With HSE06+D3, we obtain for ordered Hf0.75Zr0.25Se3 in Cm a density of 6.849 g/cm³, a mean distance to the nearest neighbour of 2.518 Å, a lattice constant a of 10.75 Å, a lattice constant b of 7.437 Å, a lattice constant c of 10.41 Å and a β of the conventional cell of 113.6 °.

Calculations on NiAg7Al8 in Pm-3m with DFT-r2SCAN yield a density of 6.834 g/cm³, a mean distance to the nearest neighbour of 2.668 Å, a lattice constant a of 6.301 Å, a mean distance from Ni to its 8 nearest neighbours of 2.606 Å and a mean distance from Ag to its 8 nearest neighbours of 2.748 Å.

With HSE06+D3, we obtain for Hf2PtS8Ti in P2/m a density of 5.657 g/cm³, a mean distance to the nearest neighbour of 2.457 Å, a lattice constant a of 6.095 Å, a lattice constant b of 3.540 Å, a lattice constant c of 11.65 Å and a β of the conventional cell of 90.27 °.

With DFT-PBEsol, we obtain for Fe3Ni5 in Cmmm a density of 8.956 g/cm³, a mean distance to the nearest neighbour of 2.463 Å, a lattice constant a of 6.995 Å, a lattice constant b of 7.022 Å, a lattice constant c of 3.481 Å and a mean distance from Ni to its 12 nearest neighbours of 2.472 Å.